First-principles data

[r2SCAN+rVV10] α-cristobalite SiO2(101) with single silanols (one OH per surface Si) at 4.9 per nm², reaction O-Hf(NEtMe)3* + iPrOH → O-Hf(NEtMe)2(OiPr)* + HNEtMe (co-reactant's ligand exchange; following O-H* + Hf(NEtMe)4 → O-Hf(NEtMe)3* + HNEtMe; the grafted Hf is bonded to one O and one OH of the surface), 1.63 nm² cell (remark: not checked against measurements): energy of adsorption before reaction, with negative values for bound states = -1.02 eV, energy of reaction between isolated reactants and isolated products = -0.47 eV, best-site reaction energy including product desorption, from separated reactants to separated products (best of the sites found) = -0.83 eV, reaction energy to the adsorbed product state, referenced to the separated reactants, before desorption = -1.14 eV, E_des (product) = 0.67 eV
[HSE06-D3(BJ)//r2SCAN+rVV10 with a ωB97M-V cluster correction] silicon (100)-(2×1) with a single fluorine on each dimer atom, etch step (*Si)2(*SiF)Si• + PF5(g) → (*Si)2(*SiF)SiF + PF4(g) (the dangling bond taking F from PF5), 1.18 nm² cell (remark: not checked against measurements; the path was followed in a higher electronic state): energy of adsorption before the reaction step (negative if bound) = -0.28 eV